Simulation summary

LDA predicts that CdZnSe2 (space group R3m) (remark: doubtful: it includes the strain energy of another functional's geometry) has a formation enthalpy of -0.56 eV atom⁻¹.
r2SCAN predicts that La2Pd4AsP3 (space group Amm2) has a formation enthalpy of -1.07 eV atom⁻¹.
PBE gives PdSe2 (space group Pa-3) a formation enthalpy of -0.26 eV atom⁻¹.
PBE gives Nb2WRuN3 (space group Imm2) (remark: doubtful: it includes the strain energy of another functional's geometry) a formation enthalpy of -0.43 eV atom⁻¹.
LDA predicts that GeSiP2 (space group Cm) (remark: doubtful: it includes the strain energy of another functional's geometry) has a formation enthalpy of -0.07 eV atom⁻¹.
PET-OMAD-S (machine-learned potential) predicts that TiZrC2 (space group P4/mmm) has a formation enthalpy of -0.83 eV atom⁻¹.
PET-OMat-S (machine-learned potential) predicts that L10 NiPd (space group P4/mmm) has a formation enthalpy of 0.02 eV atom⁻¹.
LDA predicts that Cd3S2Se (space group P3m1) (remark: doubtful: it includes the strain energy of another functional's geometry) has a formation enthalpy of -0.59 eV atom⁻¹.
PET-OMat-S (machine-learned potential) predicts that WMoN2 (space group P3m1) has a formation enthalpy of -0.22 eV atom⁻¹.
PBE gives rock-salt CaS a formation enthalpy of -2.28 eV atom⁻¹. When it is measured, the formation enthalpy is -482 kJ/mol (cubic).
SevenNet-0 (machine-learned potential) gives SnSiO4 (space group C2) a formation enthalpy of -2.08 eV atom⁻¹.
PBEsol predicts that wurtzite CdS (space group P63mc) has a formation enthalpy of -0.62 eV atom⁻¹. As measured, CdS (P63mc) has a formation enthalpy of -0.748 eV/atom (α, wurtzite, 298 K).
PBE predicts that Co2NiSi6 (space group Immm) (remark: doubtful: it includes the strain energy of another functional's geometry) has a formation enthalpy of -0.44 eV atom⁻¹.
PET-OMAD-S (machine-learned potential) predicts that HfZrTi2Si3Ge (space group Pm) has a formation enthalpy of -0.85 eV atom⁻¹.
MACE-MPA-0+D3(BJ) (machine-learned potential) gives ZnZrO3 (space group R3c) a formation enthalpy of -2.70 eV atom⁻¹.
SevenNet-l3i5 (machine-learned potential) gives InGaBi2 (space group P4_2/nmc) a formation enthalpy of 0.05 eV atom⁻¹.
PBEsol gives Sn2Si7Ge (space group Cm) a formation enthalpy of 0.08 eV atom⁻¹.
PBE predicts that SnBiSbTe4 (space group R3m) (remark: doubtful: it includes the strain energy of another functional's geometry) has a formation enthalpy of -0.22 eV atom⁻¹.
PBE+D3(BJ) predicts that ScSbSTe2 (space group R3m) has a formation enthalpy of -0.83 eV atom⁻¹.
PBE+D3 predicts that CsKMg2F6 (space group Fm-3m) has a formation enthalpy of -3.29 eV atom⁻¹.
LDA gives Ga2Al2SiO8 (space group C2/m) (remark: doubtful: it includes the strain energy of another functional's geometry) a formation enthalpy of -2.79 eV atom⁻¹.
PET-MAD-S 1.6 (machine-learned potential) gives a sheet of HfTiSe2Te2 (space group Pm) (1 layer) (remark: doubtful: it includes the strain energy of another functional's geometry) a formation enthalpy of -1.13 eV atom⁻¹.
MACE-MPA-0+D3(BJ) (machine-learned potential) gives a 2D slab of Mo3S4Te2 (space group Cm) (1 monolayer) a formation enthalpy of -0.61 eV atom⁻¹.
PBE+D3 gives L12-ordered Au3Cu (remark: doubtful: it includes the strain energy of another functional's geometry) a formation enthalpy of -0.12 eV atom⁻¹. As measured, Au3Cu (phase not stated) has a formation enthalpy of -16.1 kJ/mol, or -0.0417 eV/atom (298 K).
PBEsol gives LaNi2Ge2 (space group I4/mmm) a formation enthalpy of -0.73 eV atom⁻¹.
PBE predicts that CeLaH4 (space group R-3m) (remark: doubtful: it includes the strain energy of another functional's geometry) has a formation enthalpy of -0.56 eV atom⁻¹.
PBEsol predicts that W2Ni3Si Laves phase (remark: doubtful: it includes the strain energy of another functional's geometry) has a formation enthalpy of -0.35 eV atom⁻¹.
SevenNet-0 (machine-learned potential) gives Cu4SiGeO8 (space group I-4m2) a formation enthalpy of -1.21 eV atom⁻¹.
PBE gives Y2Sc3Al2InN8 (space group Pmm2) a formation enthalpy of -1.22 eV atom⁻¹.
LDA predicts that SO6I2 (space group C2/c) has a formation enthalpy of -1.04 eV atom⁻¹.
PBE gives chalcopyrite MgSiP2 (space group I-42d) a formation enthalpy of -0.45 eV atom⁻¹.
PBEsol gives Pd4ZnAl (space group Pmn21) a formation enthalpy of -0.65 eV atom⁻¹.